Simulation summary

| Compound | Space group | System | Theory | Remark | Result |
|---|---|---|---|---|---|
| CdSb₄Te₇ | P-3m1 | - | r2SCAN+rVV10 | doubtful: the gap is so narrow that the bands may be inverted | hole effective mass (harmonic mean over directions) 0.149 mₑ |
| cubic potassium hexachlorotellurate | Fm-3m | - | DFT (r2SCAN) | - | hole effective mass (harmonic mean over directions) 1.828 mₑ |
| Cd4ZnHgTe6 | Pm | - | r2SCAN+D3(BJ) | - | hole effective mass (harmonic mean over directions) 0.178 mₑ |
| Mg₂GeSiO₆ | Cc | - | DFT (r2SCAN) | - | hole effective mass (harmonic mean over directions) 3.749 mₑ |
| Y₂Sc₂InGa₂N₇ | Imm2 | - | DFT (PBEsol) | - | hole effective mass (harmonic mean over directions) 0.450 mₑ |
| MgZnO₂ | Pmc2₁ | +1.6% [100] uniaxial strain, lateral dimensions fixed | DFT (PBEsol) | - | hole effective mass (harmonic mean over directions) 1.019 mₑ; E(ε) − E(0) 1.743 meV/atom; uniaxial stress σ (positive in tension) 3.154 GPa |
| Ca2ZnN2 | I4/mmm | +1.6% biaxial strain in the (001) plane | DFT (PBEsol) | - | hole effective mass (harmonic mean over directions) 0.765 mₑ; E(ε) − E(0) 4.035 meV/atom; average in-plane normal stress (+ tensile, − compressive) 2.618 GPa |
| BaCaTi₂O₆ | Fm-3m | with the lattice vectors of BaSrTi₂O₆ | DFT (PBEsol) | doubtful | hole effective mass (harmonic mean over directions) 1.150 mₑ |
| YScHf₂O₇ | C2 | - | optB88-vdW | doubtful | hole effective mass (harmonic mean over directions) 1.998 mₑ |
| Al₈P₇Sb | Cm | - | DFT (PBE) | - | hole effective mass (harmonic mean over directions) 0.329 mₑ |
| BAlAsSb | R3m | - | DFT (LDA) | - | hole effective mass (harmonic mean over directions) 0.200 mₑ; isotropic shear modulus μ (Hill approximation) 58.62 GPa; VRH Young's modulus 143.1 GPa; elastic constant C11 170.9 GPa; elastic constant C12 41.61 GPa |
| Mo2SSe3 | P3m1 | +1% biaxial strain in the (0001) plane | r2SCAN+D3(BJ) | - | hole effective mass (harmonic mean over directions) 0.815 mₑ; E(ε) − E(0) 2.625 meV/atom; average in-plane normal stress (+ tensile, − compressive) 2.289 GPa |